Simulation summary

Calculations on Ni2SnPbO6 [R3] with HSE06 (remark: doubtful: the cell and its end members may not have kept one structure) yield a mixing energy relative to NiSnO3 and NiPbO3 in the R-3 structure of -65.11 meV atom⁻¹.